Simulation summary

RPBE//r2SCAN+rVV10 predicts that the ligand transfer F* + BCl3 → Cl* + BFCl2, which hands Cl to a top Zn atom (originally bonded to 4 F and 1 O) on fluorinated wurtzite ZnO(10-10), with 11.9 F per nm² (1.34 nm² cell) (remark: not checked against measurements; the surface is metastable, as it has a lower form) has an energy of the most strongly bound state found relative to the separated reactants of -0.74 eV and a ΔE (most strongly bound state found → separated products) of -0.21 eV. ωB97M-V//r2SCAN+rVV10 gives the ligand transfer F* + AlCl(CH3)2 → Cl* + AlF(CH3)2, which hands Cl to a top Ga atom (originally bonded to 3 F and 2 O; already with 1 Cl in place of as many F) on F-terminated β-Ga$_{2}$O$_{3}$(010) (11.6 F/nm²) (1.37 nm² cell) (remark: not checked against measurements; the surface is metastable, as it has a lower form) an energy of the most strongly bound state found relative to the separated reactants of -2.92 eV. r2SCAN+rVV10 gives the ligand transfer F* + Al(C2H5)3 → C2H5* + AlF(C2H5)2, which hands C2H5 to a top Al atom (originally bonded to 5 F) on five-coordinate site of α-AlF$_{3}$(01$\bar{1}$2) (1.92 nm² cell) (remark: not checked against measurements) an energy of the most strongly bound state found relative to the separated reactants of -2.50 eV. ωB97M-V//r2SCAN+rVV10 gives the ligand transfer F* + SiHCl(CH3)2 → Cl* + SiHF(CH3)2, which hands Cl to a top Al atom (originally bonded to 4 F and 2 O) on amorphous form of AlOF (1.39 nm² cell) (remark: not checked against measurements; one site of one small amorphous model; the starting site has a lower form) an energy of the most strongly bound state found relative to the separated reactants of -1.49 eV and a ΔE (most strongly bound state found → separated products) of 1.40 eV. HSE06-D3(BJ)//r2SCAN+rVV10 gives the ligand transfer F* + BCl3 → Cl* + BFCl2, which hands Cl to the added Zr atom (originally bonded to 6 F) on β-ZrF$_{4}$(100) carrying one extra ZrF$_{4}$ formula unit (1.54 nm² cell) (remark: not checked against measurements) an energy of the most strongly bound state found relative to the separated reactants of -0.82 eV and a ΔE (most strongly bound state found → separated products) of 0.48 eV. rev-vdW-DF2//r2SCAN+rVV10 gives the ligand transfer F* + SiF2Cl2 → Cl* + SiF3Cl, which hands Cl to a top La atom (originally bonded to 9 F) on LaF$_{3}$(0001) slab (1.33 nm² cell) (remark: not checked against measurements) an energy of the most strongly bound state found relative to the separated reactants of -1.19 eV. ωB97M-V//r2SCAN+rVV10 gives the ligand transfer F* + AlCl(CH3)2 → Cl* + AlF(CH3)2, which hands Cl to a top Sc atom (originally bonded to 5 F) on ScF$_{3}$(100) at its fivefold site (1.62 nm² cell) (remark: not checked against measurements) an energy of the most strongly bound state found relative to the separated reactants of -2.83 eV and a ΔE (most strongly bound state found → separated products) of 2.60 eV. rev-vdW-DF2//r2SCAN+rVV10 gives the ligand transfer F* + TiCl4 → Cl* + TiFCl3, which hands Cl to a top Al atom (originally bonded to 2 O and 2 F) on surface-fluorinated α-Al$_{2}$O$_{3}$(0001), 10.2 F nm⁻² (1.37 nm² cell) (remark: not checked against measurements; the starting site has a lower form) an energy of the most strongly bound state found relative to the separated reactants of -0.89 eV and a ΔE (most strongly bound state found → separated products) of 0.89 eV. HSE06-D3(BJ)//r2SCAN+rVV10 predicts that the ligand transfer F* + HCl → Cl* + HF, which hands Cl to a top Hf atom (originally bonded to 6 F) on HfF4(-111) (1.78 nm² cell) (remark: not checked against measurements) has an energy of the most strongly bound state found relative to the separated reactants of -0.54 eV and a ΔE (most strongly bound state found → separated products) of 0.68 eV. r2SCAN+rVV10 predicts that the ligand transfer F* + HCl → Cl* + HF, which hands Cl to a top Y atom (originally bonded to 8 F) on YF$_{3}$(010) slab (1.66 nm² cell) (remark: not checked against measurements) has an energy of the most strongly bound state found relative to the separated reactants of -0.85 eV and a ΔE (most strongly bound state found → separated products) of 0.96 eV. r2SCAN+rVV10 gives the ligand transfer F* + NbCl5 → Cl* + NbFCl4, which hands Cl to a top Hf atom (originally bonded to 5 F and 3 O) on fluorinated monoclinic HfO2(-111), with 18.3 F per nm² (1.31 nm² cell) (remark: not checked against measurements; the starting site has a lower form; the surface is metastable, as it has a lower form) an energy of the most strongly bound state found relative to the separated reactants of -1.11 eV. r2SCAN+rVV10 gives the ligand transfer F* + TiCl4 → Cl* + TiFCl3, which hands Cl to the added Zn atom (originally bonded to 5 F) on ZnF$_{2}$(110) surface with one added formula unit of ZnF$_{2}$ (1.65 nm² cell) (remark: not checked against measurements) an energy of the most strongly bound state found relative to the separated reactants of -1.93 eV.